First-principles data

Calculations on YAl3O6 (R-3, #148) with MACE-MPA-0+D3(BJ) (machine-learned potential) yield a Voigt–Reuss–Hill shear modulus of 94.50 GPa, a polycrystalline Young's modulus (Hill) of 239.6 GPa, an elastic stiffness coefficient c11 of 367.5 GPa, an elastic stiffness coefficient c12 of 115.4 GPa, an elastic stiffness coefficient c13 of 71.00 GPa and an elastic stiffness coefficient c33 of 309.4 GPa.
With SevenNet-0+D3(BJ) (machine-learned potential), we obtain for Mg2HfSiO6 (R3, #146) a Voigt–Reuss–Hill shear modulus of 86.78 GPa, a polycrystalline Young's modulus (Hill) of 220.5 GPa, an elastic stiffness coefficient c11 of 334.9 GPa, an elastic stiffness coefficient c12 of 145.9 GPa, an elastic stiffness coefficient c13 of 79.10 GPa and an elastic stiffness coefficient c33 of 217.6 GPa.
Calculations on SnMoS4 (P-6m2, #187) with PET-OMat-S+D3(BJ) (machine-learned potential) (remark: doubtful: the cell is unstable against strain in DFT) yield a Voigt–Reuss–Hill shear modulus of 22.94 GPa, a polycrystalline Young's modulus (Hill) of 59.86 GPa, an elastic stiffness coefficient c11 of 176.0 GPa, an elastic stiffness coefficient c12 of 52.76 GPa, an elastic stiffness coefficient c13 of 12.33 GPa and an elastic stiffness coefficient c33 of 50.87 GPa.
With PBE, we obtain for ordered GeS0.5Se0.5 (R-3m, #166) a Voigt–Reuss–Hill shear modulus of 46.71 GPa, a polycrystalline Young's modulus (Hill) of 111.7 GPa, an elastic stiffness coefficient c11 of 119.5 GPa, an elastic stiffness coefficient c12 of 25.19 GPa, an elastic stiffness coefficient c13 of 38.75 GPa and an elastic stiffness coefficient c33 of 104.8 GPa.
With PBE, we obtain for Na3As (P63/mmc, #194) a Voigt–Reuss–Hill shear modulus of 13.46 GPa, a polycrystalline Young's modulus (Hill) of 33.72 GPa, an elastic stiffness coefficient c11 of 45.04 GPa, an elastic stiffness coefficient c12 of 18.39 GPa, an elastic stiffness coefficient c13 of 5.72 GPa and an elastic stiffness coefficient c33 of 54.32 GPa.
With PET-OMat-S (machine-learned potential), we obtain for RuTiS4 (Cmmm, #65) a Voigt–Reuss–Hill shear modulus of 25.34 GPa, a polycrystalline Young's modulus (Hill) of 69.75 GPa, a Poisson's ratio (Hill) of 0.377, a polycrystalline longitudinal sound velocity of 5.583 km s⁻¹, a speed of sound (shear waves, polycrystal) of 2.485 km s⁻¹ and a Debye temperature derived from elastic moduli of 314.5 K.
Calculations on CaTiFe4 (F-43m, #216) with MACE-MPA-0 (machine-learned potential) yield a Voigt–Reuss–Hill shear modulus of 43.07 GPa, a polycrystalline Young's modulus (Hill) of 114.4 GPa, an elastic stiffness coefficient c11 of 153.5 GPa, an elastic stiffness coefficient c12 of 89.41 GPa and an elastic stiffness coefficient c44 of 52.51 GPa.
With MACE-MPA-0 (machine-learned potential), we obtain for CsNaNb2O6 (P4/mmm) a Voigt–Reuss–Hill shear modulus of 94.34 GPa, a polycrystalline Young's modulus (Hill) of 236.8 GPa, an elastic stiffness coefficient c11 of 290.3 GPa, an elastic stiffness coefficient c12 of 114.2 GPa, an elastic stiffness coefficient c13 of 78.49 GPa and an elastic stiffness coefficient c33 of 326.0 GPa.